Calculated properties

Q: What does r2SCAN+rVV10 give for downeyite (selenium dioxide)?
A: The density is 4.24 g/cm³, the energy above competing phases is -198 meV/atom and the cohesive energy is 3.55 eV/atom.
In experiments on it, the density is 4.161 g/cm³ (downeyite, X-ray).

Q: What does r2SCAN+rVV10 give for full-Heusler AuBa2Sb?
A: The net moment is 0.00 μB per atom.

Q: What does r2SCAN+U give for CuRbO (I4/mmm, #139) (temperature: 300)?
A: The lattice thermal conductivity in its best direction at 300 K by the Boltzmann equation in r2SCAN+U is 2.06 W/(m K), the mean lattice thermal conductivity with one isotope of each element at 300 K by the Boltzmann equation in r2SCAN+U is 1.99 W/(m K), the share of the heat-carrying phonons' scattering that is by four-phonon collisions at 300 K by the Boltzmann equation in r2SCAN+U is 10.0 %, the free path beyond which half of the heat is carried at 300 K by the Boltzmann equation in r2SCAN+U is 16.8 nm, the lattice thermal conductivity along a at 300 K by the Boltzmann equation in r2SCAN+U is 1.94 W/(m K) and the lattice thermal conductivity along b at 300 K by the Boltzmann equation in r2SCAN+U is 1.94 W/(m K).

Task: estimate the r2SCAN result for InMg3H2 (P4mm, #99).
Answer: density 3.32 g/cm³, cohesive energy 2.15 eV/atom and states at Fermi level 0.191 per eV per atom

Task: estimate the HSE06 result for Li5Ga7Al3Sn5Sb5 (Pmm2).
Answer: computed band gap 0.00 eV

Task: estimate the r2SCAN result for TiGeO4 (Cmmm, #65).
Answer: energy of formation -2.56 eV per atom

Task: estimate the r2SCAN result for Sr4IrIn (C2/c).
Answer: mean ε2 of the transitions between bands from 800 to 2500 nm 31.0, mean absorption of a small sphere in water from 700 to 1350 nm 7.1 μm² per μm³ and mean absorption of a small sphere in water from 400 to 700 nm 31.7 μm² per μm³

Q: What does r2SCAN+rVV10 give for LuB (P6/mmm)?
A: The volume is 15.6 Å³ per atom.

Q: What does HSE06 give for pyrochlore In2Pt2O7?
A: The computed least direct gap is 3.83 eV, the density is 9.87 g/cm³ and the energy above competing phases is -106 meV/atom.

Q: What does r2SCAN+rVV10 give for praseodymium oxysulfide (I4/mmm, #139)?
A: The shear modulus is 20 GPa and the Young's modulus is 55 GPa.

Task: estimate the r2SCAN result for ordered LuBr2.5Cl0.5 (Pnc2, #30).
Answer: density 4.99 g/cm³ and cohesive energy 4.23 eV/atom

Task: estimate the r2SCAN result for nickel sulfate (Cmcm, #63).
Answer: largest atomic moment 1.68 μB, magnetisation 0.00 T and lead of parallel spins over the best other order -16 meV per magnetic atom
In experiments on it, the ordered moment is 2.1 μB (orthorhombic, for Ni, 4.2 K).

Task: estimate the PBEsol result for Os4ScB4 (I41/acd, #142).
Answer: net moment 0.00 μB per atom

Task: estimate the PBEsol result for KNa8V3O3S9 (Cc).
Answer: energy of formation -1.37 eV per atom

Task: estimate the HSE06 result for ScHf2Pt3SnGeBi (Imm2, #44).
Answer: computed least direct gap 0.97 eV

Q: What does r2SCAN give for Ga2La2PbBaO8 (P21, #4)?
A: The Debye mean of the sound speeds is 2.88 km/s, the highest sound speed in any direction is 5.21 km/s, the lowest sound speed in any direction is 2.18 km/s, the acoustic impedance of a polycrystal is 32.8 MRayl and the least lattice thermal conductivity at 300 K by Cahill's model is 0.82 W/(m K).